We ran r²SCAN+rVV10 on C₁₀H₆CuN₄NiS₄ in P4₂/mmc and found that its quadrupole coupling size (Ni) is 64.6 MHz, its highest NQR line (Ni) is 32.6 MHz, its field gradient Vzz (N) is -4.74 ×10²¹ V/m², its field gradient's asymmetry (N) is 0.27, its quadrupole coupling size (N) is 2.34 MHz and its highest NQR line (N) is 1.92 MHz.
When HgCd(SeCN)₄ in I4̄ is calculated with r2SCAN, the quadrupole coupling size (N) is 1.72 MHz, the highest NQR line (N) is 1.50 MHz, the field gradient Vzz (Se) is 53.3 ×10²¹ V/m² and the field gradient's asymmetry (Se) is 0.63.
We ran r2SCAN on LaHgGe in C2/m and found that its quadrupole coupling size (Ge) is 54.9 MHz and its highest NQR line (Ge) is 9.13 MHz.
We ran r2SCAN on ScZr₂N₂ in Immm and found that its quadrupole coupling size (Zr) is 22.7 MHz, its highest NQR line (Zr) is 6.66 MHz, its field gradient Vzz (N) is -0.60 ×10²¹ V/m², its field gradient's asymmetry (N) is 0.28, its quadrupole coupling size (N) is 0.296 MHz and its highest NQR line (N) is 0.243 MHz.
When Sr₂AcAlO₅ in I4/mcm is calculated with r2SCAN, the quadrupole coupling size (Al) is 2.68 MHz, the highest NQR line (Al) is 0.805 MHz, the field gradient Vzz (Ac) is -3.56 ×10²¹ V/m² and the field gradient's asymmetry (Ac) is 0.00.
When Cs2LiWF6 in Pmmn is calculated with r²SCAN+U, the quadrupole coupling size (Li) is 0.153 MHz, the highest NQR line (Li) is 0.082 MHz, the field gradient Vzz (W) is 2.84 ×10²¹ V/m² and the field gradient's asymmetry (W) is 0.22.
When HgZnS2 in I-42d is calculated with r2SCAN, the quadrupole coupling size (S) is 3.15 MHz and the highest NQR line (S) is 1.61 MHz.
When Ba₃Ti₂MoO₉ in C2/m is calculated with r²SCAN+U, the quadrupole coupling size (Mo) is 4.34 MHz and the highest NQR line (Mo) is 1.30 MHz.
When HfTiPd2 in P4/mmm is calculated with r2SCAN, the quadrupole coupling size (Ti) is 10.1 MHz, the highest NQR line (Ti) is 2.14 MHz, the field gradient Vzz (Pd) is 1.99 ×10²¹ V/m², the field gradient's asymmetry (Pd) is 0.23, the quadrupole coupling size (Pd) is 31.8 MHz and the highest NQR line (Pd) is 9.44 MHz.
We ran r2SCAN on Sc₅GeSb₂ in Pnma and found that its quadrupole coupling size (Sb) is 58.9 MHz and its highest NQR line (Sb) is 15.8 MHz.
We ran r2SCAN on LaCuAl in P21/c and found that its quadrupole coupling size (Cu) is 34.0 MHz, its highest NQR line (Cu) is 17.0 MHz, its field gradient Vzz (Al) is -1.44 ×10²¹ V/m², its field gradient's asymmetry (Al) is 0.86, its quadrupole coupling size (Al) is 5.11 MHz and its highest NQR line (Al) is 1.38 MHz.
We ran r2SCAN on CsAu(NH₃) in C2/c and found that its quadrupole coupling size (N) is 3.72 MHz and its highest NQR line (N) is 2.85 MHz.
We ran r2SCAN on CaAg₂ZnGa in Imm2 and found that its quadrupole coupling size (Zn) is 7.26 MHz, its highest NQR line (Zn) is 1.93 MHz, its field gradient Vzz (Ga) is -3.37 ×10²¹ V/m², its field gradient's asymmetry (Ga) is 0.69, its quadrupole coupling size (Ga) is 14.0 MHz and its highest NQR line (Ga) is 7.51 MHz.
We ran r2SCAN on SrCa2Ti2O7 in I4/mmm and found that its quadrupole coupling size (Ca) is 3.80 MHz, its highest NQR line (Ca) is 0.813 MHz, its field gradient Vzz (Ti) is -0.29 ×10²¹ V/m², its field gradient's asymmetry (Ti) is 0.00, its quadrupole coupling size (Ti) is 1.76 MHz and its highest NQR line (Ti) is 0.376 MHz.
We ran r2SCAN on Zn2GaAl6 in C2/m and found that its quadrupole coupling size (Ga) is 28.0 MHz and its highest NQR line (Ga) is 15.0 MHz.
We ran r²SCAN+U on Rb₂CeNb₂O₇ in Cmcm and found that its quadrupole coupling size (Nb) is 34.2 MHz and its highest NQR line (Nb) is 5.67 MHz.